Formula & Space group & Case & Functional & Remark & Electron band mass [m₀] \\
\hline
CSi2O6 & C2 & - & r²SCAN & - & 0.52 \\
Na$_3$Cl$_2$I & P$\bar{6}$m2 & - & optB88-vdW & - & 0.39 \\
ordered Sn$_{0.5}$Ge$_{0.5}$O$_2$ & R$\bar{3}$m & - & r²SCAN & - & 0.33 \\
LaBiAl$_2$O$_6$ & P4/nbm & - & mBJ & doubtful & 0.53 \\
Pb2HfSnO6 & P4/mmm & - & LDA & - & 0.28 \\
KFeHf2O6 & Amm2 & - & GGA-PBE & doubtful & 4.75 \\
Sc2ZnSnO6 & P-6m2 & - & GGA-PBEsol & - & 0.45 \\
YInAlN3 & Imm2 & - & r²SCAN & - & 0.19 \\
ZnAl2GeN4 & Pm & - & GGA-PBEsol & - & 0.23 \\
BeHg$_3$Zn$_2$Te$_6$ & Cm & - & r²SCAN & - & 0.05 \\
Mo$_3$S$_5$Te & - & isolated sheet, both in-plane lattice constants changed by +1% & GGA-PBEsol & - & 0.46 \\
wurtzite AlN & P63mc & - & revPBE+D3(BJ) & - & 0.38 \\
ordered CdIn$_{1.5}$Ga$_{0.5}$O$_4$ & R$\bar{3}$m & - & GGA-PBEsol & - & 0.16 \\
LiAgCl2 & R-3m & -3% uniaxial strain along [0001] & r2SCAN+rVV10 & - & 0.40 \\
monoclinic InGaO3 & C2/m & +1.5% biaxial strain in the (001) plane & GGA-PBEsol & - & 0.20 \\
HfGeSi$_2$O$_8$ & P3 & - & GGA-PBE & - & 0.67 \\
PbAl$_2$S$_4$ & Cccm & biaxially strained by +2% in the (001) plane, cell otherwise fixed & GGA-PBEsol & - & 0.56 \\
Ba$_2$BiNbO$_6$ & Amm2 & - & GGA-PBE & doubtful & 2.35 \\
HgGa$_2$S$_4$ & Ama2 & - & GGA-PBEsol & - & 0.20 \\
ordered SrZr$_{0.5}$Ti$_{0.5}$O$_3$ & Fm$\bar{3}$m & -1% (111) biaxial strain & r²SCAN & - & 0.62 \\
Li$_2$CdSiO$_4$ & C222$_1$ & uniaxial strain ε = +0.5% along [001] & GGA-PBE & - & 0.48 \\
ZrI$_4$ & P$\bar{4}$3m & - & rev-vdW-DF2 & doubtful & 1.81 \\
YSc$_3$In$_2$N$_6$ & Cm & - & WC & doubtful & 0.35 \\
AsNbO4 & Pna21 & +0.8% uniaxial strain along [001] & GLLB-SC & - & 2.48 \\